Sn₃N₄ in I4₁/amd, Ga(Sn) (4-fold site), substituted fraction x = 1/12 / mBJ / net magnetic moment of the simulation cell (spin only): 1 μ_B / highest spin moment of any atom: 0.129 μ_B
CuAlCr4S8 in I-4m2, Sb substituting for S (next to 3 Cr and 1 Cu), 1 in 16 / DFT-LDA / net magnetic moment of the simulation cell (spin only): 22.93 μ_B / highest spin moment of any atom: 2.878 μ_B
ordered Cd₀.₂₅Mg₀.₂₅Zn₀.₅S in P3m1, neutral V(Mg), 32 atoms/cell / GGA-PBEsol (remark: doubtful: the moment doesn't fit the electron count, so bands are partly filled on this k-mesh) / net magnetic moment of the simulation cell (spin only): 1.448 μ_B / highest spin moment of any atom: 0.200 μ_B
PbBr2 in P63mc, neutral Br-on-Pb antisite, 24-atom cell / DFT-LDA / net magnetic moment of the simulation cell (spin only): 2.998 μ_B / highest spin moment of any atom: 0.826 μ_B
ordered Sn₀.₅GeSi₁.₅N₄ in Pm, C(N) (site 2 of 8), 4.17% C substitution / GGA-PBEsol / net magnetic moment of the simulation cell (spin only): 1 μ_B / highest spin moment of any atom: 0.358 μ_B
ordered BiSbSe₀.₅S₀.₅Te₂, Sn(Sb) (site 2 of 2) in a sheet, substituted fraction x = 1/4 / GGA-PBEsol (remark: doubtful) / net magnetic moment of the simulation cell (spin only): 0.000 μ_B / highest spin moment of any atom: 0.000 μ_B
Cd3SSeTe in P3m1, Sb substituting for Te, under -1.5% of biaxial strain in the (0001) plane (on the ordered crystal's own axes), 1 in 4 / HSE (remark: doubtful) / net magnetic moment of the simulation cell (spin only): 0.001 μ_B / highest spin moment of any atom: 0.000 μ_B
Zn₅HgSe₂Te₄ in P3m1, Sb(Te) (site 3 of 4), 25% Sb substitution / HSE06+D3(BJ) (remark: doubtful) / net magnetic moment of the simulation cell (spin only): 0.250 μ_B / highest spin moment of any atom: 0.108 μ_B